compound & symmetry & case & theory & calculated min. direct gap [eV] \\
\hline
SrPbSn$_2$O$_6$ & R3 & uniaxially strained by +1.6% along [0001], zero transverse strain & DD-r2SCANH+SOC & 4.638 \\